{"formula": "Al3CuAg(110)", "sg": "I4mm", "case": "7.9 Å film", "xc": "mBEEF", "remark": "doubtful: it includes the strain energy of another functional's geometry", "γ_surf [J m⁻²]": 1.2}
{"formula": "D024 ZrPt3", "sg": "P63/mmc", "case": "(0001) surface, 16.2 Å film", "xc": "r2SCAN+D3(BJ)+SOC", "remark": "doubtful: it includes the strain energy of another functional's geometry", "γ_surf [J m⁻²]": 2.5}
{"formula": "InKTe2(100)", "sg": "I4/mcm", "case": "12.8 Å film", "xc": "DFT-PBEsol", "γ_surf [J m⁻²]": 0.2}
{"formula": "Np2Rh2In", "sg": "P4/mbm", "case": "(100) surface, 11.2 Å film", "xc": "DFT-PBEsol", "γ_surf [J m⁻²]": 1.6}
{"formula": "β-Cu4Ti(001)", "case": "12.8 Å film", "xc": "DFT-HSE06", "remark": "doubtful: it includes the strain energy of another functional's geometry", "γ_surf [J m⁻²]": 1.8}
{"formula": "LaCsTe2(11-20)", "sg": "R3m", "case": "9.3 Å film", "xc": "DFT-PBEsol", "γ_surf [J m⁻²]": 0.4}
{"formula": "Nb11W", "sg": "Immm", "case": "(001) surface, 14.7 Å film", "xc": "vdW-DF3-opt1", "remark": "doubtful: it includes the strain energy of another functional's geometry", "γ_surf [J m⁻²]": 2.6}
{"formula": "RuCrNbTa(110)", "sg": "P4mm", "case": "8.7 Å film", "xc": "DFT-HSE06", "remark": "doubtful: it includes the strain energy of another functional's geometry", "γ_surf [J m⁻²]": 3.2}